compound & symmetry & case & functional & remark & result & measured \\
\hline
hexagonal lanthanum lutetium oxide & P-6m2, #187 & - & DFT-PBEsol & - & long-wavelength refractive index n_∞ averaged over polarisation directions 1.933; Δn (n_e − n_o) 0.278 & - \\
IrSi & P21/c & - & DFT-r2SCAN & - & ρ_calc 13.26 g/cc; average nearest-neighbour interatomic distance 2.395 angstrom; lattice parameter along the a axis 4.604 angstrom; b-axis length 4.537 angstrom; lattice parameter c 5.762 angstrom; lattice angle β of the conventional cell 113.5 degrees & IrSi (MnP type, Pnma): density = 13.067 g/cm³ (X-ray density) \\
Cr2Ni & Fmmm & on the lattice of Nb2Ni & DFT-PBEsol & without LO-TO splitting & ω_max(Γ) 136 cm⁻¹ & - \\
rhombohedral LaScIn2O6 & R-3, #148 & - & DFT-r2SCAN & - & lattice parameter along the a axis 5.529 angstrom; lattice parameter c 17.16 angstrom; ρ_calc 5.586 g/cc; average nearest-neighbour interatomic distance 2.151 angstrom; d_min(In–first shell) 2.114 angstrom; longest In bond length in the first coordination shell 2.301 angstrom & - \\